| formula | space group | case | functional | result |
|---|---|---|---|---|
| Cd<sub>5</sub>Se<sub>2</sub>Te<sub>3</sub> | I-4m2, #119 | - | DFT (PBE) | cell length a 4.574 angstrom; length of lattice vector c 32.08 angstrom; crystallographic density D<sub>x</sub> 5.457 g/cc; average nearest-neighbor distance ⟨d<sub>NN</sub>⟩ 2.781 angstrom; smallest first-neighbour distance of cadmium 2.712 angstrom; maximum first-shell Cd–neighbour separation r<sub>max</sub> 2.851 angstrom |
| Nb<sub>2</sub>Si<sub>3</sub>C<sub>5</sub> | R3m, #160 | ε_[0001] = +2%, uniaxial | DFT (PBEsol) | cell length a 3.158 angstrom; length of lattice vector c 41.42 angstrom; crystallographic density D<sub>x</sub> 4.596 g/cc; average nearest-neighbor distance ⟨d<sub>NN</sub>⟩ 1.945 angstrom; smallest first-neighbour distance of carbon 1.893 angstrom; maximum first-shell C–neighbour separation r<sub>max</sub> 2.185 angstrom |
| Ru<sub>3</sub>Cu<sub>4</sub>Al<sub>3</sub> | Pm, #6 | at 10 GPa | r2SCAN meta-GGA | cell length a 4.854 angstrom; b-axis length 4.067 angstrom; length of lattice vector c 6.371 angstrom; crystallographic density D<sub>x</sub> 8.669 g/cc; average nearest-neighbor distance ⟨d<sub>NN</sub>⟩ 2.447 angstrom; smallest first-neighbour distance of copper 2.395 angstrom |
| Dy<sub>4</sub>Cr<sub>3</sub>Si<sub>6</sub> | R-3m, #166 | - | DFT (PBE) | cell length a 6.738 angstrom; length of lattice vector c 21.91 angstrom |